We ran r2SCAN ΔSCF on an In atom (neighbours O at 2.05, 2.11, 2.16 and 2.19 Å; H at 1.88 Å; nearest metal In at 3.25 Å; 1.88 Å from the defect) at interstitial H (charge -1; as H on metal; nearest metals In at 1.9 Å, In at 2.7 Å, In at 2.9 Å, In at 3.1 Å and In at 3.2 Å) in In2O3 with an amorphous structure (remark: not checked against measurements; a learned potential made the glass; usually not the lowest form at this charge; without the cell's charged background, about 0.2 eV higher per unit of positive charge) and found that its E_B(In 3d) − ⟨E_B(In 3d, defect-free film)⟩ is -0.43 eV. When an In atom (with a share of the trapped electrons; neighbours O at 2.08, 2.11 and 2.27 Å; nearest metal Ga at 2.65 Å; 1.47 Å from the defect) at an O vacancy with one H 3.3 Å away (charge -1; as H on metal; the missing O was bonded to 1 In and 2 Ga; the metals nearest to the vacant site are In at 1.5 Å, Ga at 1.7 Å, Ga at 2.7 Å, Ga at 3.5 Å and In at 3.7 Å) in In-Ga-O in the amorphous phase (In:Ga at. ratio 1:1) is calculated with LAK ΔSCF on r2SCAN geometries (remark: not checked against measurements; a learned potential made the glass; metals trap two of the electrons, and in HSE06 such forms are almost never as stable as charge +1; without the cell's charged background, about 0.2 eV higher per unit of positive charge), the E_B(In 3d) − ⟨E_B(In 3d, defect-free film)⟩ is -0.29 eV. When an In atom (with a share of the trapped electrons; neighbours O at 2.08, 2.09 and 2.15 Å; nearest metal In at 2.66 Å; 3.97 Å from the defect) at interstitial H (charge -1; as a hydroxyl; nearest metals Zn at 2.4 Å, Zn at 2.5 Å, In at 2.9 Å, Zn at 3.0 Å and In at 3.1 Å) in In-Zn-O in the amorphous phase (In:Zn at. ratio 1:2) is calculated with r2SCAN ΔSCF (remark: not checked against measurements; a learned potential made the glass; it may ionize in a larger cell; metals trap two of the electrons, and in HSE06 such forms are almost never as stable as charge +1; includes a lasting rearrangement of the glass; without the cell's charged background, about 0.2 eV higher per unit of positive charge), the E_B(In 3d) − ⟨E_B(In 3d, defect-free film)⟩ is -0.14 eV. We ran r2SCAN ΔSCF on an In atom (with a share of the trapped electrons; neighbours O at 2.10, 2.13 and 2.21 Å; nearest metal Zn at 3.01 Å; 2.43 Å from the defect) at interstitial H (charge -1; as a hydroxyl; nearest metals In at 2.4 Å, In at 2.7 Å, In at 2.8 Å, In at 2.8 Å and Zn at 3.2 Å) in In-Zn-O in the amorphous phase (In:Zn at. ratio 5:1) (remark: not checked against measurements; a learned potential made the glass; it may ionize in a larger cell; metals trap two of the electrons, and in HSE06 such forms are almost never as stable as charge +1; includes a lasting rearrangement of the glass; without the cell's charged background, about 0.2 eV higher per unit of positive charge) and found that its E_B(In 3d) − ⟨E_B(In 3d, defect-free film)⟩ is -0.23 eV. When an In atom (neighbours O at 2.08, 2.13, 2.16, 2.18, 2.29 and 2.33 Å; nearest metal In at 3.14 Å) in a-In–Ga–Zn–O with cation ratio In:Ga:Zn = 2:1:3 (quenched structure 5, no defects) is calculated with HSE06 ΔSCF on r2SCAN geometries (remark: not checked against measurements; a learned potential made the glass), the E_B(In 3d) − ⟨E_B(In 3d, defect-free film)⟩ is -0.28 eV. We ran LAK ΔSCF on r2SCAN geometries on an In atom (with a share of the trapped electrons; neighbours O at 2.09, 2.13 and 2.16 Å; nearest metal In at 2.85 Å; 2.69 Å from the defect) at interstitial H (charge -1; as a hydroxyl; nearest metals Ga at 2.4 Å, In at 2.7 Å, In at 2.7 Å, In at 2.9 Å and In at 3.1 Å) in a-In–Ga–Zn–O with cation ratio In:Ga:Zn = 4:1:1 (remark: not checked against measurements; a learned potential made the glass; metals trap two of the electrons, and in HSE06 such forms are almost never as stable as charge +1; includes a lasting rearrangement of the glass; without the cell's charged background, about 0.2 eV higher per unit of positive charge) and found that its E_B(In 3d) − ⟨E_B(In 3d, defect-free film)⟩ is 0.58 eV. We ran HSE06 ΔSCF on r2SCAN geometries on the nearest metal to an H on metal at an O vacancy holding one H (charge -1; with two electrons trapped on metals) in amorphous InGaZnO4 with a low mass density of 5.53 g cm⁻³ (remark: not checked against measurements; a learned potential made the glass; without the cell's charged background, about 0.2 eV higher per unit of positive charge; some sites may ionize in a larger cell; some sites aren't minima in HSE06; most sites are probably less stable than at charge +1) and found that its ΔE_B(In 3d) relative to the In average in the defect-free film (mean of 4 sites where the atom is In) is -0.03 eV, its lowest In 3d chemical shift from the mean indium binding energy in the defect-free film (4 sites where the atom is indium) is -0.20 eV and its In 3d chemical shift with respect to the average In 3d binding energy in the defect-free film, highest of 4 sites where that atom is indium is 0.10 eV.